{"compound": "molybdenite (MoS₂)", "space_group": "P6₃/mmc, no. 194", "system": "silver-for-molybdenum substitution (AgMo)", "method": "HSE06", "remark": "a charge may not be stable; a further charge may be stable", "q_min (lowest stable charge state) [e]": -2}
{"compound": "w-InN", "system": "interstitial phosphorus atom (Pᵢ)", "method": "r²SCAN with HSE06 band edges", "remark": "a lower state may be missing; this method missed its lab check", "q_min (lowest stable charge state) [e]": 0.00}
{"compound": "ordered Ga₀.₁₂₅Al₀.₈₇₅N", "space_group": "Cm, no. 8", "system": "sodium-for-aluminum substitution (NaAl), ordered alloy, Wyckoff position 2a, coordinated by 4 N at an average distance of 1.90 Å", "method": "r²SCAN with HSE06 band edges", "remark": "a lower state may be missing; a further charge may be stable", "q_min (lowest stable charge state) [e]": -2}
{"compound": "ordered Ge₀.₂₅Si₀.₇₅", "space_group": "P-4m2, no. 115", "system": "nickel-for-germanium substitution (NiGe), chemically ordered alloy", "method": "DD-RSH-CAM", "remark": "a further charge may be stable; a charge may not be stable; this method missed its lab check", "q_min (lowest stable charge state) [e]": -2}
{"compound": "argutite (GeO₂)", "system": "interstitial arsenic atom (Asᵢ)", "method": "DD-RSH-CAM", "remark": "a lower state may be missing; this method missed its lab check", "q_min (lowest stable charge state) [e]": 0.00}
{"compound": "wurtzite GaN", "space_group": "P63mc", "system": "interstitial Pd", "method": "DD-RSH-CAM", "remark": "a lower state may be missing; a further charge may be stable; this method missed its lab check", "q_min (lowest stable charge state) [e]": 0.00}
{"compound": "Al7BN8", "space_group": "Cm", "system": "Ti on Al's site, an ordered alloy, on the 4b site with 4 N neighbours at a mean 1.90 Å", "method": "r²SCAN with HSE06 band edges", "remark": "a charge may not be stable; the carriers may be the host's own; this method missed its lab check", "q_min (lowest stable charge state) [e]": -2}
{"compound": "cubic diamond (C)", "system": "molybdenum at a substitutional site (MoC)", "method": "r²SCAN with HSE06 band edges", "q_min (lowest stable charge state) [e]": -1}
{"compound": "ferroelectric LiTaO3", "space_group": "R3c", "system": "Ge on Ta's site", "method": "r²SCAN with HSE06 band edges", "remark": "a charge may not be stable; a further charge may be stable; this method missed its lab check", "q_min (lowest stable charge state) [e]": -3}
{"compound": "diamond-cubic Ge", "space_group": "Fd-3m", "system": "Cu on Ge's site", "method": "DD-RSH-CAM", "remark": "a further charge may be stable; a charge may not be stable; this method missed its lab check", "q_min (lowest stable charge state) [e]": -2}
{"compound": "β-Ga2O3", "space_group": "C2/m", "system": "Rh on Ga's site, on the 4i site with 6 O neighbours at a mean 2.00 Å", "method": "HSE06", "q_min (lowest stable charge state) [e]": 0.00}
{"compound": "2H-MoTe₂", "space_group": "P6₃/mmc, no. 194", "system": "arsenic-for-molybdenum substitution (AsMo)", "method": "HSE06", "remark": "a charge may not be stable; this method missed its lab check", "q_min (lowest stable charge state) [e]": -2}
{"compound": "alpha-Si₃N₄", "system": "iridium-for-silicon substitution (IrSi), Wyckoff position 6c, coordinated by 4 N at an average distance of 1.74 Å", "method": "DD-RSH-CAM", "q_min (lowest stable charge state) [e]": -5}
{"compound": "anatase TiO₂", "system": "cerium-for-titanium substitution (CeTi)", "method": "DD-RSH-CAM", "remark": "a further charge may be stable; not checked against measurements", "q_min (lowest stable charge state) [e]": 0.00}
{"compound": "α-Al₂O₃", "system": "phosphorus-for-oxygen substitution (PO)", "method": "HSE06", "remark": "not checked against measurements", "q_min (lowest stable charge state) [e]": -1}
{"compound": "ZnInGaO₄", "space_group": "R3m, no. 160", "system": "magnesium-for-gallium substitution (MgGa)", "method": "HSE06", "remark": "a lower state may be missing; a further charge may be stable; not checked against measurements", "q_min (lowest stable charge state) [e]": -1}
{"compound": "sinoite (Si₂ON₂)", "system": "platinum-for-silicon substitution (PtSi)", "method": "DD-RSH-CAM", "q_min (lowest stable charge state) [e]": -4}
{"compound": "ZrO₂", "space_group": "Pca2₁, no. 29", "system": "interstitial fluorine atom (Fᵢ)", "method": "HSE06", "remark": "a lower state may be missing; a further charge may be stable; this method missed its lab check", "q_min (lowest stable charge state) [e]": -1}
{"compound": "polar orthorhombic HfO₂", "space_group": "Pca2₁, no. 29", "system": "interstitial ruthenium atom (Ruᵢ)", "method": "r²SCAN with HSE06 band edges", "remark": "a lower state may be missing; a further charge may be stable", "q_min (lowest stable charge state) [e]": -2}
{"compound": "tungstenite (WS₂)", "space_group": "P6₃/mmc, no. 194", "system": "cobalt-for-tungsten substitution (CoW)", "method": "r²SCAN+rVV10 with HSE06 band edges", "remark": "this method missed its lab check", "q_min (lowest stable charge state) [e]": -2}
{"compound": "4H-SiC", "space_group": "P63mc", "system": "Re on Si's site, on the 2b site with 4 C neighbours at a mean 1.89 Å", "method": "HSE06", "q_min (lowest stable charge state) [e]": -1}
{"compound": "cristobalite-like GeSe₂", "space_group": "I-42d, no. 122", "system": "interstitial carbon atom (Cᵢ)", "method": "HSE06", "remark": "a lower state may be missing; a charge may not be stable; a further charge may be stable; this method missed its lab check", "q_min (lowest stable charge state) [e]": -2}
{"compound": "cubic ZnSe", "system": "antimony-for-zinc substitution (SbZn)", "method": "r²SCAN with HSE06 band edges", "remark": "a further charge may be stable; a charge may not be stable", "q_min (lowest stable charge state) [e]": -1}
{"compound": "rhombohedral BaTiO₃", "space_group": "R3m, no. 160", "system": "chromium-for-barium substitution (CrBa)", "method": "HSE06", "remark": "a further charge may be stable; this method missed its lab check", "q_min (lowest stable charge state) [e]": 0.00}